Relaxed structures from a DFT study of randomly placed Ar atoms on Ru sites in Ru (P63/mmc); 3.1 per 100 lattice sites

They can include metastable forms, forms that only their symmetry keeps from distorting, and reference structures, such as a clean host or a free molecule. Many lattices were held, and may come from another functional. Learned potentials proposed many of the starting structures, and made any amorphous part.

A periodic cell (6 Ar and 186 Ru atoms), relaxed in PBEsol with the lattice free:
192
Lattice="5.3959 -9.3465 -8.5343 10.7807 0.007 8.5197 -5.4044 -9.347 8.5296" pbc="T T T"
Ru 5.397 -10.891 -5.381
Ru 6.754 -8.538 -5.402
Ru 4.054 -8.574 -5.347
Ru 5.325 -7.695 -3.31
Ru 8.172 -7.683 -3.29
Ru 2.684 -12.465 -3.211
Ru 5.338 -12.536 -3.194
Ru 3.959 -10.133 -3.219
Ru 9.511 -10.091 -3.171
Ru 2.693 -7.783 -3.246
Ru 4.032 -5.45 -3.243
Ar 6.717 -10.046 -2.878
Ru 1.386 -8.598 -1.175
Ru 2.692 -15.577 -1.09
Ru 1.335 -13.252 -1.077
Ru 4.03 -13.251 -1.05
Ru 6.726 -13.234 -1.071
Ru 2.685 -10.922 -1.069
Ru 3.94 -8.593 -1.105
Ru 9.53 -8.581 -1.079
Ru 2.735 -6.327 -1.076
Ru 5.332 -6.144 -1.093
Ru 8.174 -6.128 -1.084
Ar 1.18 -3.99 -1.057
Ru 4.124 -3.904 -1.11
Ru 5.313 -11.008 -0.996
Ru 8.171 -10.993 -0.986
Ru 10.806 -10.91 -1.048
Ru 12.127 -8.519 -1.042
Ar 6.744 -8.285 -0.997
Ru -0.009 -17.121 1.047
Ru 2.692 -17.126 1.041
Ru -0.004 -12.466 1.047
Ru 6.748 -5.506 1.013
Ru 4.026 -5.449 1.048
Ru 5.376 -3.134 0.984
Ru 1.35 -14.794 1.058
Ru 4.041 -14.803 1.053
Ru 6.738 -14.805 1.061
Ru 2.679 -12.452 1.065
Ru 5.384 -12.488 1.091
Ru 8.085 -12.484 1.095
Ru 10.771 -12.466 1.087
Ru 1.377 -10.2 1.063
Ru 6.738 -10.171 1.116
Ru 4.043 -10.122 1.069
Ru 9.438 -10.118 1.061
Ru 12.127 -10.109 1.074
Ru 14.828 -10.096 1.063
Ru 2.761 -7.814 1.081
Ru 8.144 -7.793 1.138
Ru 10.788 -7.784 1.071
Ru 13.491 -7.77 1.053
Ar 0.044 -7.714 1.093
Ru 9.452 -5.452 1.053
Ru 1.41 -5.361 1.107
Ru 1.352 -0.779 1.066
Ru 5.317 -7.795 1.155
Ru -0.046 -3.087 1.162
Ru 2.742 -3.09 1.175
Ru 2.7 -15.563 3.149
Ru -0.013 -15.545 3.148
Ru 6.77 -4.07 3.071
Ru 9.477 -3.904 3.102
Ru 4.007 -17.865 3.164
Ru 5.393 -15.56 3.186
Ru 8.082 -15.586 3.189
Ru -1.35 -13.232 3.172
Ru 1.341 -13.234 3.181
Ru 4.033 -13.236 3.185
Ru 6.738 -13.242 3.193
Ru 9.433 -13.241 3.199
Ru 12.12 -13.242 3.205
Ru -0.007 -10.886 3.188
Ru 2.693 -10.907 3.201
Ru 5.386 -10.914 3.207
Ru 8.089 -10.913 3.208
Ru 10.782 -10.903 3.19
Ru 13.465 -10.896 3.181
Ru 4.035 -8.588 3.222
Ru 6.734 -8.584 3.175
Ru 9.442 -8.588 3.19
Ru 12.133 -8.567 3.175
Ru 2.677 -6.237 3.179
Ru 5.375 -6.244 3.201
Ru 8.083 -6.22 3.208
Ru 10.787 -6.237 3.161
Ru 13.485 -6.221 3.159
Ru 4.003 -3.989 3.212
Ru -1.378 -3.893 3.212
Ru 1.34 -3.864 3.23
Ru 2.659 -1.534 3.192
Ru -1.382 -8.575 3.267
Ru 1.358 -8.596 3.278
Ru -0.007 -6.19 3.289
Ar 5.62 -1.747 3.329
Ar 7.788 -2.926 5.119
Ru 12.124 -5.486 5.21
Ru 5.41 -17.13 5.297
Ru 8.099 -17.107 5.336
Ru 1.34 -14.817 5.301
Ru 4.034 -14.777 5.291
Ru 6.744 -14.779 5.319
Ru 9.433 -14.783 5.32
Ru 12.128 -14.793 5.32
Ru -0.003 -12.454 5.29
Ru 2.692 -12.455 5.327
Ru 5.385 -12.455 5.32
Ru 8.083 -12.464 5.325
Ru 10.772 -12.459 5.326
Ru -2.696 -12.437 5.263
Ru -1.351 -10.135 5.319
Ru 1.341 -10.137 5.33
Ru 4.043 -10.135 5.312
Ru 6.727 -10.133 5.317
Ru 9.428 -10.141 5.304
Ru 12.138 -10.145 5.302
Ru -2.713 -7.782 5.328
Ru -0.016 -7.791 5.338
Ru 2.686 -7.802 5.342
Ru 5.386 -7.783 5.331
Ru 8.08 -7.798 5.3
Ru 10.767 -7.797 5.303
Ru 6.704 -5.544 5.329
Ru 9.476 -5.496 5.329
Ru -1.363 -5.435 5.345
Ru 2.735 -3.207 5.333
Ru 10.806 -3.087 5.267
Ru 1.338 -5.459 5.353
Ru 4.02 -5.467 5.351
Ru 6.721 -0.598 5.446
Ru 5.249 -3.194 5.476
Ru 5.387 -15.562 7.447
Ru 10.778 -15.559 7.441
Ru 8.088 -15.55 7.446
Ru 4.042 -13.253 7.44
Ru 1.324 -13.229 7.43
Ru 9.429 -13.231 7.437
Ru -2.677 -10.85 7.445
Ru 2.707 -10.9 7.438
Ru 8.074 -10.909 7.436
Ru 1.343 -8.563 7.449
Ru 6.725 -8.579 7.432
Ru 9.392 -8.577 7.368
Ru 10.712 -6.324 7.429
Ru 9.293 -3.877 7.425
Ru 10.729 -1.461 7.443
Ru 9.44 -17.907 7.469
Ru 6.739 -13.235 7.453
Ru -0.021 -10.905 7.455
Ru 5.392 -10.897 7.453
Ru 10.765 -10.887 7.454
Ru -4.054 -8.563 7.469
Ru -1.368 -8.585 7.457
Ru 4.04 -8.565 7.456
Ru 2.68 -6.25 7.469
Ru -0.013 -6.235 7.477
Ru 5.374 -6.249 7.478
Ru 8.078 -6.237 7.456
Ru 4.003 -3.923 7.522
Ru 6.735 -3.95 7.547
Ru 8.112 -1.504 7.549
Ru -1.361 -10.118 9.545
Ru 1.355 -10.094 9.504
Ru 4.055 -10.108 9.545
Ru 6.735 -14.79 9.567
Ru 9.418 -14.788 9.568
Ru 2.682 -12.459 9.572
Ru 5.388 -12.458 9.555
Ru 8.087 -12.434 9.572
Ru 9.391 -10.18 9.563
Ru 6.743 -10.121 9.592
Ru -0.006 -7.801 9.582
Ru 2.692 -7.781 9.582
Ru 5.411 -7.791 9.591
Ru 8.003 -7.792 9.585
Ru 4.03 -5.466 9.608
Ru 6.726 -5.454 9.607
Ru 9.38 -5.339 9.567
Ru 8.08 -3.107 9.598
Ru 2.835 -10.834 11.601
Ru 6.747 -13.231 11.705
Ru 5.371 -10.902 11.718
Ru 8.089 -10.893 11.703
Ru 6.733 -8.561 11.721
Ru 1.377 -8.484 11.708
Ru 4.047 -8.542 11.7
Ru 5.394 -6.219 11.736
Ru 8.097 -6.235 11.704
Ru 4.087 -10.032 13.842
Ru 5.376 -7.781 13.839
Ru 6.735 -10.131 13.855

A periodic cell (6 Ar and 186 Ru atoms), relaxed in PBEsol with the lattice free:
192
Lattice="-8.0991 9.3349 -4.2565 -2.6974 4.6777 12.7878 10.7957 9.3361 0.0085" pbc="T T T"
Ru -6.743 8.556 -3.203
Ru -5.395 10.879 -3.194
Ru -2.703 10.905 -3.206
Ru -3.963 13.12 -3.203
Ru -1.343 13.224 -3.186
Ru 0.006 15.537 -3.192
Ru 2.703 15.565 -3.19
Ru 1.372 17.892 -3.204
Ru -1.371 5.446 -1.091
Ru -4.044 5.46 -1.099
Ru -5.399 7.78 -1.067
Ru -2.683 7.792 -1.092
Ru -0.095 7.785 -1.08
Ru -6.742 10.132 -1.084
Ru -4.056 10.129 -1.075
Ru -1.35 10.12 -1.073
Ru 6.758 10.117 -1.085
Ru 1.313 10.194 -1.081
Ru -5.394 12.45 -1.059
Ru 0.001 12.439 -1.06
Ru 8.11 12.446 -1.093
Ru 2.687 12.459 -1.062
Ru 5.41 12.455 -1.053
Ru 1.356 14.788 -1.077
Ru 4.05 14.801 -1.093
Ru 0.046 17.109 -1.148
Ru 2.702 17.111 -1.09
Ru 4.086 10.237 -1.048
Ru -2.687 12.448 -1.046
Ru -1.335 14.8 -1.039
Ar 2.608 7.518 -0.538
Ru 0.004 1.574 1.046
Ru -1.337 3.898 1.04
Ru 5.495 6.209 1.045
Ru -0.1 6.253 1.032
Ru -6.807 8.571 0.97
Ru -4.016 8.574 0.978
Ru 5.409 10.881 0.998
Ru 4.015 13.246 0.978
Ru 6.788 13.251 0.973
Ru 5.395 15.503 1.01
Ar -1.432 17.957 1.036
Ru 1.286 3.785 1.054
Ru -2.704 6.241 1.06
Ru -1.356 8.577 1.068
Ru 4.123 8.642 1.072
Ru 6.781 8.562 1.076
Ru 1.262 8.673 1.132
Ru -8.099 10.896 1.056
Ru -5.399 10.872 1.077
Ru -2.708 10.904 1.053
Ru 0.001 10.913 1.069
Ru 2.705 10.905 1.083
Ru 8.092 10.909 1.078
Ru -6.75 13.217 1.08
Ru -4.049 13.231 1.085
Ru -1.345 13.237 1.068
Ru 1.328 13.263 1.06
Ru -2.735 15.484 1.101
Ru 0.04 15.513 1.065
Ru 2.714 15.578 1.062
Ru 1.413 17.899 1.057
Ar 2.69 5.826 1.329
Ru 5.36 7.751 3.109
Ru -0.02 3.111 3.202
Ru -3.991 5.481 3.198
Ru -1.338 5.452 3.201
Ru -2.602 7.763 3.203
Ru -0.012 7.782 3.208
Ru 2.705 7.844 3.247
Ar -5.365 7.967 3.175
Ru -1.357 10.131 3.195
Ru 1.338 10.146 3.221
Ru 4.026 10.059 3.227
Ru 6.808 10.086 3.154
Ru 9.445 10.112 3.192
Ru -6.808 10.199 3.202
Ru -3.989 10.208 3.196
Ru -8.091 12.432 3.215
Ru -2.705 12.438 3.2
Ru -5.4 12.453 3.194
Ru 0.014 12.468 3.218
Ru 2.608 12.477 3.202
Ar 5.41 12.536 3.195
Ru 8.185 12.483 3.184
Ru -4.048 14.784 3.22
Ru -1.347 14.816 3.207
Ru 1.339 14.781 3.22
Ru 3.991 14.81 3.221
Ru 2.619 17.098 3.223
Ru 1.338 19.445 3.196
Ru 1.287 5.44 3.289
Ru 4.119 5.436 3.285
Ru -2.724 17.097 3.269
Ru 0.041 17.113 3.282
Ru -2.707 6.246 5.33
Ru -0.009 6.236 5.344
Ru 2.696 6.237 5.33
Ru -1.348 8.565 5.33
Ru 1.36 8.564 5.347
Ru -8.102 10.908 5.34
Ru -5.4 10.881 5.322
Ru -2.698 10.903 5.347
Ru -0.01 10.898 5.336
Ru 2.698 10.914 5.328
Ru 8.149 10.995 5.326
Ru -9.433 13.239 5.334
Ru -6.746 13.231 5.332
Ru -4.056 13.225 5.33
Ru -1.357 13.236 5.319
Ru -5.395 15.547 5.324
Ru -2.697 15.553 5.349
Ru 2.711 15.58 5.335
Ru -4.05 17.905 5.341
Ru -1.349 17.9 5.326
Ru 0.015 20.239 5.344
Ru -1.352 3.895 5.351
Ru -4.016 8.571 5.398
Ru 3.951 8.553 5.357
Ru 5.337 10.971 5.382
Ru 1.335 13.237 5.376
Ru 4.003 13.225 5.449
Ru 6.796 13.25 5.442
Ru 5.388 15.517 5.397
Ru -0.006 15.567 5.354
Ru 1.349 17.914 5.353
Ru 4.019 17.911 5.403
Ru -5.401 7.784 7.445
Ru -1.361 10.111 7.432
Ru 4.084 10.109 7.448
Ru -0.026 12.437 7.42
Ru -2.716 12.452 7.438
Ru -1.334 14.788 7.447
Ru 1.353 14.796 7.437
Ru -5.389 17.113 7.441
Ru 0.001 17.133 7.449
Ru -1.345 5.465 7.464
Ru 1.342 5.451 7.462
Ru -2.697 7.779 7.465
Ru 0.002 7.782 7.458
Ru 2.694 7.772 7.473
Ru -6.748 10.13 7.457
Ru -4.057 10.129 7.461
Ru 1.356 10.129 7.458
Ru 6.76 10.163 7.543
Ru -8.091 12.464 7.471
Ru -5.406 12.454 7.451
Ru 2.676 12.462 7.48
Ru 5.404 12.462 7.474
Ru 8.112 12.462 7.496
Ru -6.742 14.783 7.454
Ru -4.047 14.782 7.455
Ru 4.032 14.793 7.496
Ru 6.757 14.801 7.492
Ru -2.688 17.115 7.454
Ru 2.696 17.135 7.479
Ru -1.327 19.458 7.472
Ru 1.352 19.467 7.452
Ru 0.022 21.795 7.463
Ru -0.034 10.799 9.532
Ru -1.453 13.254 9.538
Ru -2.692 6.22 9.582
Ru 0.002 6.221 9.593
Ru 1.356 8.531 9.561
Ru -4.049 8.568 9.577
Ru -1.344 8.556 9.556
Ru 2.753 10.839 9.555
Ru -8.092 10.913 9.588
Ru -5.404 10.906 9.571
Ru -2.697 10.912 9.574
Ru 5.408 10.904 9.598
Ru -6.746 13.233 9.586
Ru -4.042 13.23 9.562
Ru 4.114 13.238 9.595
Ru 6.743 13.233 9.608
Ru -2.707 15.575 9.577
Ru -0.043 15.647 9.591
Ru 2.74 15.619 9.568
Ru 5.41 15.573 9.598
Ru -1.332 17.893 9.58
Ru 1.343 17.903 9.593
Ru 4.043 17.898 9.586
Ar 1.063 13.109 10.101
Ru -1.434 10.034 11.649
Ru 1.451 10.038 11.622
Ru -1.346 5.452 11.71
Ru -2.693 7.781 11.691
Ru 0.011 7.804 11.716
Ru 4.087 10.107 11.711
Ru 5.422 12.456 11.718
Ru 6.756 14.786 11.745
Ru 2.857 12.422 11.769

A periodic cell (6 Ar and 186 Ru atoms), relaxed in PBEsol with the lattice free:
192
Lattice="1.3658 -2.3393 12.7946 -12.1434 -6.9934 -0.0112 6.7573 -11.6812 -4.2545" pbc="T T T"
Ru 2.673 -12.442 -3.267
Ru -5.362 -17.104 -3.238
Ru -2.681 -17.111 -3.203
Ru -4.036 -14.773 -3.2
Ru -1.363 -14.776 -3.221
Ru 1.372 -14.794 -3.207
Ru 5.419 -12.479 -3.237
Ru -0.034 -12.437 -3.24
Ru 4.046 -10.129 -3.18
Ru -0.037 -15.593 -1.152
Ru 1.18 -13.18 -1.171
Ru 2.569 -10.79 -1.163
Ru 5.537 -10.829 -1.16
Ru -4.017 -17.894 -1.092
Ru -5.399 -15.556 -1.065
Ru -2.694 -15.546 -1.087
Ru -6.748 -13.219 -1.081
Ru -4.055 -13.223 -1.081
Ru -1.359 -13.222 -1.073
Ru -8.1 -10.891 -1.077
Ru -5.415 -10.906 -1.1
Ru -2.712 -10.868 -1.091
Ru -0.033 -10.884 -1.099
Ru -6.768 -8.564 -1.107
Ru -4.072 -8.569 -1.129
Ru -1.344 -8.554 -1.144
Ru 1.362 -8.562 -1.076
Ru 4.049 -8.52 -1.134
Ru -2.699 -6.196 -1.128
Ru -0.017 -6.218 -1.066
Ru 2.694 -6.221 -1.075
Ru 1.352 -3.892 -1.057
Ar 3.833 -13.039 -0.773
Ar 1.722 -14.748 0.821
Ar 4.18 -10.451 0.859
Ru -5.272 -17.102 1.048
Ru -5.415 -12.46 1.043
Ru -4.097 -10.232 0.985
Ru -9.441 -10.105 1.047
Ru -8.091 -7.784 1.028
Ru -5.516 -7.756 0.958
Ru -6.761 -5.436 1.022
Ru -4.082 -5.407 1.003
Ru -1.296 -5.37 1.04
Ru -2.678 -3.125 1.001
Ru -2.685 -17.116 1.051
Ru -4.02 -14.787 1.063
Ru -1.374 -14.782 1.067
Ru -6.726 -14.742 1.074
Ru -8.091 -12.458 1.05
Ru -2.708 -12.455 1.05
Ru -0.076 -12.4 1.077
Ru -1.307 -10.214 1.078
Ru -6.733 -10.103 1.057
Ru 1.269 -10.085 1.085
Ru -10.779 -7.781 1.065
Ru 0.105 -7.756 1.058
Ru 2.67 -7.743 1.072
Ru 1.383 -5.457 1.068
Ru -0.014 -3.114 1.076
Ru 5.556 -12.584 1.155
Ar -2.615 -7.86 1.24
Ru 2.512 -12.388 1.328
Ru -4.015 -17.865 3.143
Ru -4.017 -3.988 3.075
Ru -1.343 -17.906 3.221
Ru -5.398 -15.568 3.176
Ru -2.681 -15.564 3.192
Ru 0.018 -15.558 3.238
Ru 6.779 -13.257 3.192
Ru -6.721 -13.209 3.198
Ru -4.04 -13.228 3.202
Ru -1.357 -13.23 3.208
Ru 4.061 -13.234 3.219
Ru -5.425 -10.982 3.192
Ru -2.652 -10.956 3.209
Ru -8.084 -10.902 3.183
Ru 0.008 -10.901 3.238
Ru -6.846 -8.558 3.187
Ru 1.378 -8.556 3.222
Ru 4.061 -8.572 3.248
Ru -9.423 -8.541 3.183
Ar -4.223 -8.527 3.154
Ru -8.077 -6.218 3.193
Ru 0.004 -6.224 3.196
Ru 2.732 -6.239 3.213
Ru -5.444 -6.091 3.173
Ru -1.282 -3.946 3.205
Ru 1.38 -3.896 3.214
Ru 0.078 -1.573 3.174
Ru 2.727 -15.606 3.286
Ru 1.295 -13.248 3.306
Ru 5.482 -10.922 3.309
Ru 2.699 -10.847 3.301
Ru -1.209 -8.585 3.299
Ru -2.62 -6.125 3.262
Ru 0.02 -17.121 5.337
Ru -5.408 -17.041 5.345
Ru -2.634 -17.046 5.329
Ru -6.712 -14.794 5.335
Ru -4.035 -14.793 5.328
Ru -1.346 -14.797 5.341
Ru 1.355 -14.804 5.336
Ru 4.072 -14.795 5.347
Ru -5.382 -12.455 5.339
Ru -2.685 -12.452 5.34
Ru -8.073 -12.449 5.322
Ru -9.4 -10.126 5.316
Ru -6.711 -10.111 5.305
Ru 4.076 -10.114 5.344
Ru -10.76 -7.778 5.346
Ru -8.064 -7.752 5.33
Ru 2.729 -7.781 5.347
Ru 1.398 -5.467 5.343
Ru 0.032 -3.107 5.317
Ar -4.059 -19.489 5.366
Ru 2.723 -12.464 5.352
Ru 5.313 -12.469 5.374
Ru -0.001 -12.45 5.354
Ru -4.023 -10.156 5.401
Ru -1.348 -10.132 5.361
Ru 1.361 -10.121 5.355
Ru -5.407 -7.761 5.412
Ru -2.644 -7.757 5.4
Ru 0.056 -7.786 5.364
Ru -3.987 -5.558 5.354
Ru -6.763 -5.46 5.352
Ru -1.288 -5.458 5.37
Ru -2.517 -3.193 5.454
Ru -1.347 -17.909 7.449
Ru -4.033 -13.23 7.45
Ru -8.063 -10.901 7.44
Ru -9.38 -8.585 7.387
Ru -4.027 -17.847 7.529
Ru -2.681 -15.556 7.473
Ru 0.008 -15.57 7.47
Ru 2.704 -15.572 7.465
Ru -5.384 -15.549 7.468
Ru 6.738 -13.252 7.54
Ru -6.73 -13.228 7.459
Ru -1.338 -13.233 7.462
Ru 1.351 -13.231 7.464
Ru 4.049 -13.231 7.469
Ru -5.382 -10.902 7.46
Ru -2.677 -10.899 7.473
Ru 0.015 -10.894 7.473
Ru 2.718 -10.892 7.48
Ru 5.435 -10.914 7.48
Ru -6.725 -8.565 7.457
Ru -4.024 -8.557 7.463
Ru -1.313 -8.566 7.474
Ru 1.383 -8.565 7.478
Ru 4.067 -8.557 7.478
Ru -5.39 -6.198 7.456
Ru -2.665 -6.233 7.488
Ru 0.043 -6.235 7.46
Ru 2.73 -6.235 7.472
Ru -1.307 -3.916 7.518
Ru 1.389 -3.889 7.474
Ru -5.379 -17.106 9.592
Ru -6.731 -14.784 9.596
Ru -4.036 -14.788 9.581
Ru -1.344 -14.782 9.596
Ru -5.382 -12.461 9.592
Ru -2.698 -12.454 9.579
Ru -8.079 -12.434 9.588
Ru -0.001 -12.447 9.585
Ru 2.679 -12.439 9.578
Ru -9.376 -10.197 9.584
Ru -6.738 -10.117 9.566
Ru -4.038 -10.121 9.577
Ru -1.343 -10.112 9.599
Ru 1.365 -10.107 9.596
Ru 4.062 -10.112 9.573
Ru -7.996 -7.778 9.582
Ru -5.398 -7.781 9.585
Ru -2.682 -7.787 9.575
Ru 0.023 -7.784 9.59
Ru 2.717 -7.789 9.608
Ru -4.032 -5.46 9.599
Ru 1.376 -5.459 9.609
Ru -1.327 -5.446 9.608
Ru -0.02 -3.209 9.6
Ru -8.079 -10.901 11.719
Ru -6.731 -8.558 11.716
Ru -4.025 -8.555 11.69
Ru -5.39 -6.217 11.709
Ru -2.694 -6.225 11.708
Ru 0.028 -6.218 11.708
Ru 1.373 -3.879 11.718
Ru -9.383 -8.578 11.781
Ru -1.34 -3.892 11.754
